Simulation summary

Within MS1, a sheet of InGaSeTe [P63mc] (2 layers) is found to have a calculated smallest direct gap of 1.382 eV.
Within PBEsol, substitutional Hf on the In site (Hf<sub>In</sub>) (10-fold site) in TlSe-type InTe (1/16 substitution) (remark: doubtful: the cell's symmetry or starting geometry may have kept it from a lower structure) is found to have a substitution energy of 0.15 eV.
Within HSE06, the (110) surface of Ru2Co3 [Immm] (8.4 Å film) (remark: doubtful: the cells may be in different spin or electronic states, so their differences needn't come from the stated change) is found to have a net moment of 1.23 μB/atom.
the (010) monoclinic RbHS surface [P2<sub>1</sub>/m] (slab thickness = 20.2 Å) was studied in HSE12s, where its electron affinity equals 1.42 eV.
the (101) tetragonal Au<sub>2</sub>Sn surface [I4/mmm] (slab thickness = 17.0 Å) was studied in r2SCAN+SOC, where its density of states within about 0.2 eV of the Fermi level equals 0.338 states/eV per atom.
A neutral Ir-on-In antisite defect (Ir<sub>In</sub>) (7-fold site) in cubic Ir<sub>3</sub>In<sub>7</sub> [Im-3m] (40-atom simulation cell, Ir-rich chemical potentials) was studied in r2SCAN (remark: doubtful), where its defect formation energy equals 0.85 eV.
A neutral vacant Sb site (Va<sub>Sb</sub>) (site 1 of 3) in tetragonal MgLa<sub>2</sub>Ni<sub>3</sub>Sb<sub>4</sub> [P-4m2] (30-atom supercell, referenced to the pure elements) was studied in HSE06 (remark: doubtful: it includes the strain energy of another functional's geometry), where its defect formation energy equals 1.29 eV.
The (10-10) surface of MgFe2 [P63/mmc] (12.4 Å film) was studied in PBEsol, where its work function equals 3.94 eV.
Substitutional Au on the Pd site (Au<sub>Pd</sub>) (11-fold site) in orthorhombic BaPd<sub>4</sub>B [Pnma] (1/16 substitution) was studied in HSE03, where its density of states within about 0.4 eV of the Fermi level equals 0.256 states/eV per atom.
Within vdW-DF-cx, orthorhombic TiMn<sub>7</sub>In [Imm2] (remark: doubtful: it includes the strain energy of another functional's geometry) is found to have an energy of mixing from Ti8In and Mn8In in the I4/mmm structure of -41.70 meV/atom.
Within N12, orthorhombic Hf<sub>2</sub>Au<sub>8</sub>Zn [Immm] (remark: doubtful: it includes the strain energy of another functional's geometry) is found to have an energy of formation of -0.29 eV/atom.
trigonal Hf<sub>3</sub>TiSe<sub>4</sub>Te<sub>4</sub> [P3m1] was studied in r2SCAN+SOC, where its density of states within about 0.4 eV of the Fermi level equals 0.311 states/eV per atom.
Within r2SCAN, ThIrSi3 [I4mm] is found to have a lattice constant a of 4.268 Å, a lattice constant c of 9.723 Å, a density of 9.537 g/cm³, a mean distance to the nearest neighbour of 2.528 Å and a shortest distance between two atoms of 2.377 Å.
tetragonal Ta<sub>5</sub>Ru [P4/mmm] was studied in PET-OMat-S (machine-learned potential), where its energy of formation equals -0.18 eV/atom.
Within HSE06, substitutional Mn on the Fe site (Mn<sub>Fe</sub>) in tetragonal Zr<sub>3</sub>Fe [P4/mmm] (1/8 substitution) (remark: doubtful: the run may have ended in a false, metastable or unconverged electronic or spin state) is found to have a spin polarisation near the Fermi level of -5.53 %, a net spin moment of the cell of 6.334 μB and a largest spin moment on one atom of 1.975 μB.
orthorhombic NdPdGe<sub>2</sub> [Cmcm] was studied in MS0, where its net moment equals 0.80 μB/atom.